Simulation summary

crystal; symmetry; case; theory; remark; M_tot per cell [μB]; maximum site-projected spin moment [μB]
GeHfO₄; No. 65; N_O (next to 1 Ge and 2 Hf), 25% N; AM05; -; 1; 0.529
ordered Al₀.₇₅Ga₀.₂₅N; No. 156; Si_Ga (site 1 of 2), 25% Si; AM05; doubtful; 0.128; 0.014
GaAlNP; R3m; neutral Ga-on-P antisite, 28-atom cell; DFT-PBE; doubtful: the moment doesn't fit the electron count, so bands are partly filled on this k-mesh; 1.327; 0.122
ordered Bi₂S₀.₅Se₂.₅; -; Pb_Bi (site 2 of 4) in a sheet, 1 in 8; PBE+D3; doubtful: the moment doesn't fit the electron count, so bands are partly filled on this k-mesh; 0.738; 0.077